Computed values

Task: estimate the r2SCAN meta-GGA result for PdNb3 (Cmmm).
Answer: formation energy -0.17 eV/atom

Q: What does r²SCAN+U+rVV10 give for LiMnTiBr6 (P312)?
A: The formation energy is -1.45 eV/atom.

Q: What does r2SCAN meta-GGA give for YAgSe2 (P212121)?
A: The calculated least direct gap is 1.58 eV.

Q: What does DFT (PBE) give for barium bromate (C2/c)?
A: The density is 3.74 g/cm³, the energy above competing phases is 56 meV/atom and the cohesive energy is 3.30 eV/atom.

Q: What does r²SCAN+rVV10 give for AuCs2ICl6 (P21/c)?
A: The bulk modulus is 14 GPa.

Q: What does r2SCAN meta-GGA give for Ir2Mg (Fd-3m)?
A: The density is 13.84 g/cm³, the energy above competing phases is 111 meV/atom, the cohesive energy is 5.54 eV/atom and the states at Fermi level is 0.49 per eV per atom.

Task: estimate the a test of r²SCAN's magnetic order (no splitting calculated) result for Co3Cs2S4 (Ibam).
Answer: mean altermagnetic splitting in HSE06 0.000 eV

Q: What does r²SCAN+rVV10 give for Cs6Cu3Cl10 (Fmmm) (remark: the magnetic order is undecided)?
A: The largest atomic moment is 0.39 μB, the magnetisation is 0.02 T and the lead of parallel spins over the best other order is 0.0 meV per magnetic atom.

Experimentally, LuSi (Cmcm) has a density of 8.461 g/cm³ (X-ray).
Q: What does r2SCAN meta-GGA give for lutetium monosilicide (Pnma)?
A: The density is 8.51 g/cm³, the energy above competing phases is -80 meV/atom, the cohesive energy is 5.35 eV/atom and the states at Fermi level is 0.39 per eV per atom.

Task: estimate the r²SCAN+U result for CrBrF2 (I41/amd).
Answer: volume 19.5 Å³/atom

Q: What does the Bethe-Salpeter equation (on r²SCAN's bands) give for magnesite (magnesium carbonate)?
A: The binding energy of the lowest singlet exciton by the Bethe-Salpeter equation is 3.504 eV, the height of the first bright exciton above the lowest singlet is 1327 meV and the height of the lowest singlet exciton above the lowest triplet is 352.6 meV.

Task: estimate the r²SCAN+rVV10 result for SnCrCs2Cl6 (I4/mmm).
Answer: formation energy -1.78 eV/atom